CH₃CH₂CH₃ adsorbate on Al/Cu-terminated θ-phase CuAl₂(101)
functional: detailed balance with unit sticking on optB88-vdW//rev-vdW-DF2
remark: the same calculation in rev-vdW-DF2 missed its lab check on binding energies
log10 of the rate constant for desorption in s⁻¹ at 200 °C: 11.7
log10 of the rate constant for desorption in s⁻¹ at 300 °C: 12.1
log10 of the rate constant for desorption in s⁻¹ at 400 °C: 12.4

Al(dmap)Cl2 adsorbed on Al-terminated Ni2Al3(10-11), dmap: 1-dimethylamino-2-propoxide
functional: detailed balance with unit sticking on RPBE//rev-vdW-DF2
remark: the same calculation in rev-vdW-DF2 missed its lab check on binding energies
log10 of the rate constant for desorption in s⁻¹ at 200 °C: 11.2
log10 of the rate constant for desorption in s⁻¹ at 300 °C: 12.3
log10 of the rate constant for desorption in s⁻¹ at 400 °C: 13.1